| crystal | symmetry | theory | mean atomic volume [A^3/atom] |
|---|---|---|---|
| Ni9RuGa2 | P4/mmm | r2SCAN | 11.2 |
| Cd2AuPuO6 | C2/m | r2SCAN+U | 14.9 |
| Y2CuSb4 | P-4m2 | r2SCAN+rVV10 | 25.0 |
| Ti4RhAg | P4/mmm | r2SCAN | 16.2 |
| Ba6SbS2Cl3 | C2/m | r2SCAN+rVV10 | 34.0 |
| Ba4AgAu3 | Pm | r2SCAN | 34.1 |
| EuCmV2O8 | I-4m2 | r2SCAN | 14.1 |
| Rb2TlMgF5 | Immm | r2SCAN | 17.7 |